Computed values

| formula | space group | system | method | remark | result |
|---|---|---|---|---|---|
| amorphous oxide with a metal composition of In:Ga:Zn = 10:1:1 | - | O atom (bonded to 3 In and 1 Zn; 3.40 Å from the defect) at an O vacancy (charge +2; the missing O was bonded to 3 In; nearest metals In at 2.1 Å, In at 2.3 Å, In at 2.5 Å, In at 2.9 Å and In at 3.4 Å) | LAK on r2SCAN geometries | such values missed their lab check; a learned potential made the glass | ¹⁷O QCC (C_Q) -2.62 MHz |
| aqueous equilibrium [NbO(OH)4(H2O)]⁻ + C2H2O4 ⇌ [NbO(C2O4)(OH)2(H2O)]⁻ + 2 H2O | - | ligand, in any protonation state: oxalate | LC-ωPBE-D3(BJ)/SMD//B3LYP-D4 with no outer waters | not checked against measurements, and ωB97M-V/SMD's mean absolute error on binding constants is 8.1 log units | decadic logarithm of K_eq at 25 °C 19.9 |
| otherwise unpassivated GaN(10-10) surface | - | reaction H* + H* → H2(g) (recombinative desorption) at two bonded surface atoms (Al-H and N-H), surface cell area 1.32 nm² | ωB97M-V//r2SCAN+rVV10 | not checked against measurements | reaction energy to the separated products 1.79 eV; pre-desorption reaction energy (to adsorbed products) 1.53 eV; energy required to desorb the gaseous product 0.26 eV |
| gaseous WSCl⁺ | - | triplet, cation of: chlorosulfidotungsten | ωB97M-V//ωB97X-D3(BJ) | the singlet is spin-contaminated, so the true gap is probably about twice this | E(singlet) − E(triplet) 0.29 eV |
| TiSi | Pnma | O trapped at a vacancy of Si, O next to 5 Ti, including the vacancy's formation, O taken from O2 gas, removed Si referred to the pure element | r2SCAN+rVV10 on rescaled r2SCAN geometries | not checked against measurements | E_sol (no ZPE) -1.75 eV; ZPE-corrected solution energy (ZPE from r2SCAN) -1.73 eV |
| silver | No. 225 | pair of substitutional In and Pd atoms on the Ag sublattice, 108-atom host supercell | r²SCAN | this method missed its lab check on indium's pairs in Cu and Ag | maximum binding energy among the configurations examined (attraction positive) 0.110 eV |
| amorphous In-Ga oxide (In:Ga = 1:2) | - | In atom (neighbours O at 2.03, 2.06, 2.10 and 2.16 Å; nearest metal Ga at 3.19 Å; 4.99 Å from the defect) at an O vacancy (charge +1; the missing O was bonded to 1 In and 2 Ga; nearest metals In at 1.9 Å, Ga at 1.9 Å, Ga at 2.3 Å, Ga at 3.1 Å and Ga at 3.7 Å) | r²SCAN | not checked against measurements; a learned potential made the glass; this method's Ga and In couplings were 30 to 70% too small in two measured radicals; the isotropic part lacks core polarization; this form is never the stable one in HSE06 | isotropic hyperfine constant A_iso of ¹¹⁵In 113 MHz; ¹¹⁵In hyperfine coupling tensor principal component (smallest in magnitude) 109 MHz; principal ¹¹⁵In hyperfine coupling constant of intermediate magnitude 109 MHz; ¹¹⁵In A-tensor principal value (largest by absolute value) 122 MHz |
| clean GaAs(111)B(2×2) slab | - | neutral C atom on As's site, surface cell area 1.66 nm² | HSE06-D3(BJ)//r2SCAN+rVV10 | r2SCAN+rVV10 missed its lab check | segregation energy from the fifth atomic layer to an adatom's place (negative if favourable) -0.11 eV; segregation energy from the fifth atomic layer to the top atomic layer (a site that bears an adatom) (negative if favourable) 0.08 eV; segregation energy from the fifth atomic layer to the top atomic layer (a threefold site) (negative if favourable) -0.03 eV; relative energy of the impurity in the third vs. the fifth atomic layer (negative if the third is more stable) -0.32 eV |
| the aqueous cleavage of the Si-O bond of Si(OH)2-O in the ring Si(OH)2O(Si(OH)2O)2 (a cluster model of strained SiO2) by water | - | 3 further explicit waters, in pure water, an alternative to the lowest path found, associative path | PBE0-D3(BJ)/SMD//B3LYP-D4 | this method missed its lab check | Gibbs free energy of activation ΔG‡ at 25 °C for the greatest climb from the reactants or any previously reached minimum 104.9 kJ mol⁻¹ |
| the gas-phase dissociative electron attachment e⁻ + TiH2Cl2 → TiHCl2⁻ + H | - | - | ωB97M-V//ωB97X-D3(BJ) | not checked against measurements; unsure, as CCSD(T) disagrees | 0 K thermochemical threshold energy 0.23 eV |
| low-density a-InGaZnO4 (ρ = 5.53 g/cm³) | - | Ga atom (bonded to 4 O; 2.61 Å from the defect) at an O vacancy (charge +2; the missing O was bonded to 1 In and 2 Ga; nearest metals In at 2.1 Å, Ga at 2.6 Å, Ga at 2.6 Å, In at 3.3 Å and Zn at 3.4 Å) | HSE06 on r2SCAN geometries | such values missed their lab check; a learned potential made the glass | ⁷¹Ga quadrupolar coupling constant C_Q -20.5 MHz |
| clean GaAs(001)-c(4×4)α | - | reaction AsH3(g) → AsH2* + H* (dissociative adsorption; AsH2 goes to the Ga atom and H to the As atom) at the two atoms of one dimer (bare Ga and bare As), the dimer is the middle one of its block, 1.28 nm² cell | r2SCAN+rVV10 | - | ZPE shift of the forward reaction barrier, from the adsorbed state -0.10 eV; ZPE correction to the transition state energy, referenced to the separated reactants -0.05 eV; change in zero-point energy on adsorption, before reaction 0.06 eV; change in zero-point energy from the separated reactants to the product 0.04 eV |
| H-terminated Si(001)-(2×1) except at the reaction site | - | reaction PH2C(CH3)3(g) → PHC(CH3)3* + H* (dissociative adsorption) at neighbouring atoms of two dimers in one row (bare Si and bare Si), surface cell area 2.36 nm² | transition-state theory on HSE06-D3(BJ)//r2SCAN+rVV10 | r2SCAN+rVV10 missed its lab check on barriers | base-10 logarithm of the rate constant (s⁻¹) at 400 °C, with the adsorbed state as the initial state 11.8; base-10 logarithm of the rate constant (s⁻¹) at 600 °C, with the adsorbed state as the initial state 12.1; base-10 logarithm of the rate constant (s⁻¹) at 800 °C, with the adsorbed state as the initial state 12.2; base-10 logarithm of the rate constant (s⁻¹) at 1000 °C, with the adsorbed state as the initial state 12.3 |
| gaseous BMe2(OiPr) | - | name: isopropoxydimethylborane | ωB97X-D3(BJ) | - | shortest B–C bond length (central atom to ligand) 1.578 Å; center-to-ligand d_max(B–C) 1.588 Å; B–O distance 1.363 Å; C–B–C angle 121 °; minimum C-B-O angle 116 °; maximum bond angle θ(C-B-O) 122 ° |
| zinc-blende Ge0.5Si0.5 | - | silicon-site antimony (Sb_Si), ordered cell, defect charge +1, defect density 1e20 cm⁻³, relaxation time approximation at 300 K, scattering by free carriers not included | r2SCAN + T-matrix and Boltzmann transport | this method missed its lab check on dopants that give free carriers; the real, disordered material conducts heat much less well | frequency at which the cumulative κ_L reaches 50% of its total 1.6 THz; phonon mean free path ℓ at which the normalised accumulated κ is 50% 440 nm |
| gaseous BMe3(AsH3) | - | - | PBE0-D3(BJ) | - | B-C bond length (central atom to ligand) 1.568 Å; B-As bond length (central atom to ligand) 3.572 Å; intrinsic atomic orbital (IAO) charge of the central B atom 0.39 e; QTAIM charge on the central B 2.01 e |
| amorphous oxide with a metal composition of In:Ga:Zn = 1:1:4 | - | O atom (bonded to 3 In and 1 Zn at 2.05 to 2.16 Å), defect-free, melt-quenched sample 4 | r2SCAN with semicore states | such values missed their lab check; a learned potential made the glass | ¹⁷O QCC (C_Q) 2.36 MHz |
| wurtzite GaN with In on 50% of the cation sites | - | stress-free, one quasi-random Ga24In24N48 cell, single domain | DFT-LDA | not checked against measurements | elastic constant C11 282 GPa; elastic constant C12 126 GPa; elastic constant C13 101 GPa; elastic constant C33 304 GPa; elastic constant C44 68 GPa |
| one N2 molecule on free-standing monolayer h-BN with a triangular nine-atom hole (six B and three N) whose 9 rim atoms each carry one H | - | at the transition state for permeation | r2SCAN+rVV10 | a lower path may be missing | highest harmonic wavenumber of the guest with the sheet frozen 2450 cm⁻¹; 2nd highest harmonic vibrational frequency of the guest (sheet fixed) 124 cm⁻¹ |
| H atom loss from gaseous CH2 to form CH | - | - | B2GP-PLYP-D3(BJ)//ωB97X-D3(BJ) | not checked against measurements | bond strength (BDE, 0 K) 4.32 eV |
| isolated neutral Ru–La atom pair | - | lowest electronic state found, unrestricted calculation | scalar-relativistic CCSD(T) | unlike r2SCAN's | number of excess majority-spin electrons at a distance of 0.7 Å 3 |
| Mn interstitial in a-SiO2 | - | charge state q = +1, electron chemical potential at midgap, average over the cells' most stable sites | HSE06 on r2SCAN geometries | not checked against measurements; a learned potential made the glass | solution energy referenced to the isolated Mn atom -1.10 eV |
| intermetallic Al3Ni | No. 62 | interstitial chlorine (Cl_i) | PBEsol + defect scattering theory | not checked against measurements; a host atom left its site as it relaxed | orientationally averaged specific residual resistivity (dilute limit) 33.3 μΩ cm per at.% |
| the gas-phase reaction SbCl2(OtBu) → SbCl2 + OtBu | - | - | a collision-limit estimate on ωB97M(2)//PBE0-D3(BJ) | not checked against measurements | maximum possible log10 k∞ at 200 °C, k∞ in s⁻¹ -15.1; maximum possible log10 k∞ at 300 °C, k∞ in s⁻¹ -9.0; maximum possible log10 k∞ at 400 °C, k∞ in s⁻¹ -4.8 |
| δ-titanium nitride | - | at the r2SCAN equilibrium geometry | r²SCAN | - | mean Fermi velocity v_F 7.58 ×10⁵ m/s |
| freestanding ZrO2 membrane with (-111) faces and 5 cation layers, derived from the monoclinic P21/c polymorph | - | each surface carrying 1 added H2O per 44 Å² | r2SCAN+rVV10 | not checked against measurements | vertical distance from cation layer 1 to cation layer 2, counted from the surface and averaged over the upper and lower faces 3.164 Å; vertical distance from cation layer 2 to cation layer 3, counted from the surface and averaged over the upper and lower faces 3.168 Å |
| gaseous AsH2Et | - | name: ethylarsine | ωB97X-D3(BJ) | - | ZPE 2.236 eV |
| the gas-phase reaction TiCl3(NHEt) → TiCl3(NH2) + C2H4 | - | - | transition-state theory on r2SCAN-D4//PBE0-D3(BJ) | not checked against measurements | log10 of the first-order rate coefficient at the high-pressure limit, in s⁻¹, at 200 °C -17.6; log10 of the first-order rate coefficient at the high-pressure limit, in s⁻¹, at 300 °C -12.1; log10 of the first-order rate coefficient at the high-pressure limit, in s⁻¹, at 400 °C -8.2 |
| InP(100)-(2×2), ending in P dimers with one H each | - | - | PBEsol ΔSCF on r2SCAN+rVV10 geometries | its lab check passed, but had no case like this | interior P 2p3/2 BE (depth ≈ 6 Å, vs. E_vac, one-point calibration to experiment) 133.35 eV |
| amorphous In-Zn oxide (In:Zn = 1:1) | - | Zn atom (bonded to 5 O; 3.74 Å from the defect) at an O vacancy (charge 0; the missing O was bonded to 3 In and 1 Zn; nearest metals Zn at 1.8 Å, In at 2.0 Å, In at 2.5 Å, In at 2.7 Å and Zn at 2.8 Å) | LAK on r2SCAN geometries | such values missed their lab check; a learned potential made the glass | QCC C_Q for Zn-67 18.3 MHz |
| (100) surface of HfF4 with one extra HfF4 unit | - | ligand transfer F* + AlCl(CH3)2 → Cl* + AlF(CH3)2, which hands Cl to the added Hf atom (originally bonded to 6 F), surface unit cell of 1.52 nm² | ωB97M-V//r2SCAN+rVV10 | r2SCAN+rVV10 missed its lab check on barriers; a barrierless path may exist; a higher saddle may lie on the way; a lower path may exist | E_a from the adsorbed state 0.31 eV; TS energy relative to separated reactants -1.38 eV; reverse activation barrier relative to the adsorbed products 0.53 eV; overall barrier including desorption (largest rise from any state to a later one) 1.94 eV |
| the aqueous cleavage of the Si-O bond of Si(OH)3-OPO(OH)2 (a cluster model of phosphosilicate glass) by water | - | 3 further explicit waters, in pure water, associative path | r2SCAN-D4/SMD//B3LYP-D4 | this method missed its lab check | Gibbs free energy of activation ΔG‡ at 25 °C for the greatest climb from the reactants or any previously reached minimum 43.8 kJ mol⁻¹; log10 of the reaction rate per bond in 1/s from the Eyring equation for pure water at 25 °C 5.1 |